{"compound": "U2AsN2", "space_group": "P-3m1", "system": "neutral As vacancy, 30-atom cell", "method": "HISS", "total magnetic moment per cell [μ_B]": 21, "maximum site-projected spin moment [μ_B]": 1.549}
{"compound": "MoRu2Ni", "space_group": "P4/mmm, No. 123", "system": "palladium replacing nickel (Pd_Ni), 1/8 substitution", "method": "GGA-PBEsol", "average DOS within approximately ±0.4 eV of the Fermi level [states/eV per atom]": 0.835}
{"compound": "scheelite zirconium germanate", "system": "cerium replacing zirconium (Ce_Zr), 1/4 substitution", "method": "DD-r2SCANH", "calculated largest Eg near the Fermi energy [eV]": 4.492, "calculated E_LUMO − E_HOMO [eV]": 4.492}
{"compound": "CaZn2Sb2(110)", "space_group": "Amm2, No. 38", "system": "12.2 Å thick film", "method": "r²SCAN", "remark": "doubtful: it includes the strain energy of another functional's geometry", "γ_surf [J m⁻²]": 0.72}
{"compound": "HfAuAg(100)", "space_group": "P4/nmm, No. 129", "system": "10.3 Å thick film", "method": "GGA-PBEsol", "γ_surf [J m⁻²]": 1.77}
{"compound": "ordered Sn0.5Ge2.5C", "space_group": "Cm, No. 8", "system": "silicon replacing carbon (Si_C) (next to 2 Ge and 2 Sn), 1/8 substitution", "method": "HISS", "average DOS within approximately ±0.4 eV of the Fermi level [states/eV per atom]": 0.010}
{"compound": "LaSeCl(100)", "space_group": "Pnma, No. 62", "system": "7.5 Å thick film", "method": "r²SCAN", "ionization potential [eV]": 5.85}
{"compound": "Pt2Pd2Ni5(001)", "space_group": "C2/m, No. 12", "system": "11.0 Å thick film", "method": "PBEsol+DMFT", "maximum PM-phase persistent d-shell moment [μ_B]": 0.695, "largest unscreened (instantaneous) d-shell local moment [μ_B]": 1.068, "quasiparticle mass enhancement factor m*/mb": 2.346}
{"compound": "pyrite-type SiN2", "system": "cadmium replacing silicon (Cd_Si), 1/16 substitution", "method": "HSE", "cell parameter a [Å]": 4.466, "average bond length at the dopant site (6 nearest neighbors) [Å]": 2.093, "volume change per atom [%]": 3.070}
{"compound": "ordered Mg0.5Cd0.5B2", "space_group": "Pmmm, No. 47", "method": "LAK", "remark": "doubtful: it includes the strain energy of another functional's geometry", "E_mix (ref. MgB2 and CdB2, both P6/mmm) [meV per atom]": 29.45}
{"compound": "Mg2Ag3In", "space_group": "Cmmm, No. 65", "method": "PET-OMat-S (machine-learned potential)", "cell volume per atom [Å³ per atom]": 19.1}
{"compound": "MoIr2(100)", "space_group": "Pnma, No. 62", "system": "7.1 Å thick film", "method": "GAM", "work function Φ [eV]": 4.79}
{"compound": "CsNiI3(10-10)", "space_group": "P6_3/mmc, No. 194", "system": "20.5 Å thick film", "method": "MS-PBEl", "remark": "not the ground state", "E_vac − E_CBM [eV]": 3.49}
{"compound": "CuAl7", "space_group": "P4/mmm", "system": "neutral Cu-on-Al antisite (site 3 of 4), 32-atom cell", "method": "r²SCAN", "average DOS within approximately ±0.4 eV of the Fermi level [states/eV per atom]": 0.356}
{"compound": "scandium(III) telluride(11-20)", "space_group": "R-3, No. 148", "system": "3.5 Å thick film", "method": "HSE", "average distance from each atom to its closest neighbor [Å]": 2.751, "geometric slab thickness excluding atomic radii [Å]": 2.482, "shortest interatomic distance [Å]": 2.719}
{"compound": "Rb3HCl2", "space_group": "P-3m1", "method": "HSE", "cell volume per atom [Å³ per atom]": 34.0}